At the r2SCAN level, KPuTiO6 [P-31c] shows a mean electron mass of 39.00 m_e.